DFT results

crystal & system & functional & remark & nuclear quadrupole coupling constant C_Q of ⁷¹Ga [MHz] & electric field gradient asymmetry parameter \\
\hline
InGaZnO4 (amorphous, quench rate = 270 K/ps) & Ga atom (bonded to 5 O; 3.89 Å from the defect) at interstitial H (charge -1; as H on metal; nearest metals Ga at 1.7 Å, In at 2.3 Å, Ga at 2.5 Å, Ga at 2.6 Å and Zn at 3.1 Å) & DFT (r2SCAN) & such values missed their lab check; a learned potential made the glass; usually not the lowest form at this charge & -11.4 & 0.75 \\